First-principles data

We ran B3LYP-D4/C-PCM with 12 explicit outer waters on aqueous [Rh(C3H2O4)(H2O)4]⁺ (octahedral, singlet, ligand bound by 2 carboxyl O; ligand, in any protonation state: malonate) and found that its mean length of the Rh–O bonds to the ligand's carboxyl donors is 1.998 Å, its average Rh–Ow bond distance is 2.060 Å, its number of hydrogen bonds donated to outer-sphere water molecules is 8 and its count of accepted hydrogen bonds from outer-sphere water is 5.